Calculated properties

1. theta-alumina, Hf_Al-Va_Al, charge 0, spin 1, on the Al site with 4 O at a mean 1.77 Å and the Al site with 4 O at a mean 1.77 Å, about Cs symmetry, nucleus: Al with 4 O at 1.75 to 1.79 Å, 3.17 Å from the atom with the most spin, mean of 2 alike: hybrid DFT (HSE06) (remark: the ground state is unsure; the isotropic part lacks core polarization) isotropic ²⁷Al hyperfine coupling a -1.76 MHz, axial ²⁷Al hyperfine coupling b (A∥ = a + 2b) 0.25 MHz
2. 2H-aluminum nitride, Si_Al-N_i, charge +1, spin 1/2, about Cs symmetry, nucleus: Al with 4 N at 1.87 to 1.89 Å, 4.21 Å from the atom with the most spin, mean of 2 alike: PBEsol on HSE06 geometries (remark: the isotropic part lacks core polarization) isotropic ²⁷Al hyperfine coupling a 4.74 MHz, axial ²⁷Al hyperfine coupling b (A∥ = a + 2b) 0.61 MHz